Computed values

bare TiN(100) versus amorphous Si3N4 with 4.3 NH2 and 4.3 NH per nm², initial uptake of (1-ethyl-1,4-cyclohexadiene)(ethylbenzene)ruthenium after the inhibitor 3-hexyne (100 Pa; a layer with a one-molecule gap in each cell wherever it stays), precursor at 10 Pa | transition-state theory on r2SCAN+rVV10 (no better than guessing on published processes) (remark: this method missed its lab check on sticking probabilities; first steps on ideal surfaces, not a film's selectivity; one patch of a glass that a learned potential made; the limits are for a further step that takes 1 s or no time; the slab has a lower form; this approach missed its lab check on selectivity; uptake on Si3N4 is rough; uptake on TiN(100) is rough) | lower limit of log10 of the uptake rate on TiN(100) over that on Si3N4 (150 °C): -4.4 | upper limit of log10 of the uptake rate on TiN(100) over that on Si3N4 (150 °C): -2.1